| Crystal | Case | Functional | Remark | ⁶⁷Zn quadrupolar coupling constant C_Q [MHz] |
|---|---|---|---|---|
| amorphous InGaZnO4 | Zn atom (bonded to 4 O; 2.79 Å from the defect) at interstitial H (charge -1; as a hydroxyl; nearest metals Zn at 2.3 Å, Ga at 2.5 Å, Zn at 2.8 Å, Ga at 2.9 Å and Ga at 3.2 Å) | LAK on r2SCAN geometries | such values missed their lab check; a learned potential made the glass; it may ionize in a larger cell; metals trap two of the electrons, and in HSE06 such forms are almost never as stable as charge +1; includes a lasting rearrangement of the glass | -18.5 |